Computed values

Crystal & Space group & Case & Functional & DOS near E_F (about ±0.4 eV) [states/eV per atom] \\
\hline
Y3RhGe3 & P-1 & In substituting for Ge (next to 1 Ge, 3 Rh and 5 Y), 1 in 12 & PBEsol & 0.603 \\